Relaxed structures from a DFT study of interstitial H at the (110) twin boundary in monoclinic HfO2

They can include metastable forms and reference structures, such as a clean host or a free molecule. Learned potentials proposed many of the starting structures, and made any amorphous part.

A periodic cell (HHf108O216, charge -1), relaxed in r2SCAN:
325
Lattice="9.7484 7.2311 0 -6.1364 7.2311 0 0 0 32.7046" pbc="T T T"
O -1.78 4.387 0.013
O 3.516 4.386 0.015
O -2.342 8.133 0.031
O 2.952 8.132 0.031
O 8.248 8.132 0.031
O 2.674 11.618 0.013
Hf -3.956 6.674 0.056
Hf 1.338 6.674 0.055
Hf 6.634 6.673 0.056
O 1.117 1.121 0.348
O 0.274 8.352 0.347
O 5.569 8.351 0.346
O -0.151 6.209 1.708
O 5.144 6.208 1.709
O -2.813 6.279 1.716
O 2.481 6.278 1.715
O 7.776 6.278 1.716
O 4.302 13.44 1.709
Hf -0.47 0.746 1.838
Hf -1.312 7.977 1.838
Hf 3.983 7.976 1.836
O 2.246 3.23 1.888
O 1.403 10.462 1.887
O 6.7 10.46 1.885
Hf -1.42 4.547 2.072
Hf 3.874 4.547 2.077
Hf 3.032 11.779 2.073
O -0.381 2.803 2.164
O -1.223 10.034 2.163
O 4.073 10.034 2.162
O 1.152 1.004 3.223
O 0.31 8.236 3.222
O 5.605 8.235 3.221
Hf -4.02 6.476 3.454
Hf 1.274 6.475 3.452
Hf 6.568 6.474 3.454
Hf 1.226 3.014 3.635
Hf 0.383 10.246 3.634
Hf 5.679 10.244 3.629
O -2.312 7.747 3.672
O 2.984 7.744 3.671
O 8.279 7.744 3.672
O 0.015 4.758 3.818
O 5.308 4.758 3.821
O 4.468 11.988 3.819
O -2.618 4.734 3.859
O 2.676 4.734 3.864
O 1.834 11.966 3.861
O -0.157 2.544 5.312
O 2.493 2.594 5.285
O -0.999 9.775 5.314
O 1.651 9.824 5.28
O 4.297 9.774 5.311
O 6.947 9.822 5.276
Hf -1.364 4.308 5.536
O -3.963 6.849 5.46
O 1.331 6.851 5.457
O 6.625 6.852 5.46
Hf 3.087 11.539 5.539
Hf 3.925 4.308 5.55
Hf -2.261 8.099 5.699
Hf 3.034 8.099 5.695
Hf 8.331 8.1 5.697
O -1.32 6.317 5.969
O 3.969 6.316 5.979
O 3.131 13.547 5.972
O 0.355 4.558 6.773
O 5.651 4.559 6.773
O 4.806 11.788 6.776
Hf 1.287 2.774 7.069
Hf 0.438 10 7.064
Hf 5.736 9.999 7.054
Hf -4.913 6.565 7.248
Hf 0.382 6.564 7.244
Hf 5.678 6.562 7.249
O -2.297 4.004 7.319
O 3.006 4 7.341
O 2.157 11.234 7.325
O 0.012 1.1 7.445
O -0.834 8.33 7.445
O 4.465 8.329 7.444
O -3.481 8.279 7.488
O 1.813 8.28 7.485
O 7.111 8.278 7.485
O -3.651 6.127 8.904
O -1.003 6.085 8.93
O 1.646 6.12 8.897
O 4.292 6.081 8.949
O 6.933 6.125 8.906
O 3.447 13.317 8.934
O 1.304 3.169 9.078
Hf 3.081 7.843 9.138
Hf 8.374 7.846 9.146
O 0.456 10.403 9.072
O 5.76 10.388 9.064
Hf -2.217 7.847 9.151
Hf -2.272 4.407 9.341
Hf 2.175 11.641 9.343
Hf 3.016 4.409 9.384
O -1.333 2.625 9.586
O -2.189 9.851 9.61
O 3.118 9.856 9.591
O -0.544 8.093 10.445
O 0.302 0.855 10.464
O 4.743 8.084 10.473
Hf -4.87 6.311 10.706
Hf 0.419 6.311 10.687
Hf 5.705 6.301 10.712
Hf 0.354 2.885 10.878
O -3.178 7.579 10.924
O 2.093 7.604 10.885
O 7.387 7.595 10.902
Hf -0.498 10.114 10.883
Hf 4.809 10.109 10.86
O -3.491 4.567 11.092
O -0.854 4.644 11.064
O 1.796 4.58 11.136
O 4.435 4.633 11.096
O 0.961 11.818 11.104
O 3.603 11.869 11.066
O -1.033 2.487 12.539
O 1.597 2.473 12.561
O -1.84 9.714 12.605
O 0.765 9.713 12.557
O 3.429 9.73 12.584
O 6.046 9.704 12.56
O -4.72 6.537 12.716
O 0.535 6.644 12.684
O 5.866 6.575 12.734
Hf -2.277 4.156 12.777
Hf 2.185 11.419 12.778
Hf 2.975 4.167 12.916
Hf -3.016 7.895 12.933
Hf 2.241 7.923 12.886
Hf 7.55 7.935 12.899
O -2.01 6.143 13.12
O 3.264 6.201 13.089
O 2.415 13.423 13.103
Hf 0.573 2.666 14.396
O 1.512 4.646 14.421
Hf -0.388 9.822 14.366
Hf 4.899 9.886 14.369
H 2.731 2.87 14.542
O -3.458 4.176 14.458
Hf -0.367 6.269 14.549
O 1.03 11.373 14.465
O 3.624 11.527 14.521
O -0.752 0.995 14.604
O -0.923 4.18 14.57
O 4.469 4.345 14.557
Hf 4.822 6.464 14.561
O -4.274 8.019 14.577
O -1.572 8.122 14.613
O 1.058 8.157 14.562
O 3.679 8.202 14.613
O 6.339 8.165 14.567
Hf 3.984 13.667 14.565
O -2.059 6.102 16.004
O 3.202 6.159 16.017
O 2.364 13.383 16.001
Hf 2.781 4.129 16.189
Hf -3.074 7.8 16.236
Hf -2.523 4.134 16.309
Hf 2.168 7.847 16.26
Hf 7.474 7.848 16.252
Hf 1.922 11.389 16.328
O 1.179 2.654 16.352
O -4.771 6.433 16.383
O 0.485 6.538 16.398
O 5.812 6.482 16.366
O 0.344 9.857 16.379
O 5.63 9.857 16.373
O -1.469 2.454 16.731
O -2.288 9.672 16.706
O 2.997 9.712 16.678
O -3.677 4.529 18.021
O 1.622 4.536 17.969
O 4.243 4.611 18.021
O 0.771 11.778 18.013
O 3.397 11.847 18.044
O -1.049 4.613 18.05
Hf 0.115 2.858 18.162
O -3.445 7.577 18.221
O 1.829 7.613 18.244
O 7.128 7.591 18.233
Hf -0.742 10.075 18.153
Hf 4.565 10.082 18.164
Hf -5.086 6.27 18.409
Hf 0.207 6.271 18.416
Hf 5.491 6.268 18.406
O 0.033 0.798 18.537
O 4.473 8.029 18.532
O -0.817 8.025 18.559
O -1.508 2.594 19.572
O -2.366 9.821 19.56
O 2.937 9.828 19.563
Hf 2.804 4.352 19.716
Hf -2.486 4.348 19.757
Hf 1.961 11.583 19.758
O 1.098 3.097 19.991
Hf -2.439 7.815 19.956
Hf 2.857 7.817 19.959
Hf 8.152 7.817 19.955
O 0.251 10.326 20.002
O 5.553 10.313 20.004
O -3.893 6.077 20.203
O -1.235 6.057 20.171
O 1.406 6.073 20.198
O 4.061 6.06 20.152
O 6.693 6.078 20.199
O 3.216 13.294 20.166
O -3.722 8.23 21.612
O 1.573 8.229 21.611
O 6.871 8.229 21.612
O -0.224 1.052 21.657
O -1.069 8.281 21.659
O 4.227 8.282 21.657
O -2.555 3.967 21.787
O 2.744 3.967 21.768
O 1.899 11.198 21.785
Hf -5.159 6.514 21.855
Hf 0.137 6.512 21.854
Hf 5.432 6.513 21.853
Hf 1.039 2.736 22.005
Hf 0.189 9.962 22.01
Hf 5.487 9.961 22.015
O 0.096 4.508 22.322
O 5.391 4.51 22.324
O 4.547 11.739 22.322
O -1.589 6.267 23.114
O 3.701 6.268 23.107
O 2.862 13.499 23.113
Hf -2.518 8.055 23.377
Hf 2.775 8.056 23.379
Hf 8.073 8.056 23.378
Hf -1.628 4.261 23.564
Hf 3.662 4.261 23.551
Hf 2.825 11.493 23.564
O -4.24 6.822 23.657
O 1.053 6.824 23.657
O 6.347 6.825 23.656
O -0.415 2.496 23.787
O 2.233 2.545 23.815
O -1.259 9.727 23.786
O 4.038 9.726 23.788
O 1.392 9.774 23.82
O 6.688 9.773 23.822
O -2.9 4.696 25.233
O 2.394 4.696 25.229
O 1.553 11.928 25.232
O -0.254 4.742 25.284
O 5.04 4.742 25.282
O 4.199 11.973 25.284
O -2.561 7.654 25.402
O 2.735 7.652 25.401
O 8.029 7.652 25.401
Hf 0.958 2.978 25.459
Hf 0.115 10.21 25.46
Hf 5.412 10.208 25.463
Hf -4.283 6.418 25.662
Hf 1.011 6.418 25.661
Hf 6.306 6.417 25.66
O 0.92 0.97 25.944
O 0.078 8.201 25.944
O 5.373 8.201 25.945
O -0.727 2.738 26.785
O -1.569 9.969 26.786
O 3.726 9.969 26.786
Hf -1.69 4.511 27.022
Hf 3.604 4.512 27.018
Hf 2.762 11.743 27.021
O 1.924 3.236 27.241
Hf -1.639 7.953 27.191
Hf 3.656 7.953 27.191
Hf 8.95 7.953 27.19
O 1.082 10.467 27.242
O 6.377 10.467 27.243
O -3.089 6.237 27.439
O -0.441 6.19 27.412
O 2.205 6.237 27.439
O 4.854 6.189 27.412
O 7.5 6.236 27.439
O 4.012 13.421 27.412
O 0.573 1.131 28.919
O -2.894 8.351 28.879
O -0.268 8.362 28.919
O 2.4 8.351 28.879
O 5.027 8.362 28.919
O 7.695 8.352 28.879
O -1.81 4.214 29.058
O 3.485 4.214 29.056
Hf -4.347 6.644 29.09
Hf 0.948 6.644 29.09
Hf 6.243 6.644 29.09
O 2.643 11.446 29.057
Hf 1.798 2.895 29.237
Hf 0.956 10.126 29.238
Hf 6.251 10.125 29.239
O 0.799 4.634 29.46
O 6.093 4.634 29.461
O 5.252 11.865 29.46
O -0.603 6.473 30.721
O 4.691 6.473 30.72
Hf -1.745 8.174 30.687
Hf 3.55 8.174 30.687
Hf 8.845 8.174 30.687
O 3.85 13.704 30.72
O -3.295 6.78 30.828
O 2 6.779 30.828
O 7.294 6.78 30.828
O 2.995 2.674 30.938
Hf -0.792 4.378 30.892
Hf 4.501 4.378 30.892
O 2.153 9.905 30.939
O 7.449 9.905 30.939
Hf 3.66 11.609 30.892
O 0.357 2.618 30.978
O -0.485 9.849 30.978
O 4.81 9.849 30.978
O 0.824 4.712 32.346
O 6.118 4.712 32.344
O 5.276 11.944 32.345
Hf 1.854 3.018 32.612
Hf 1.012 10.25 32.611
Hf 6.306 10.249 32.61
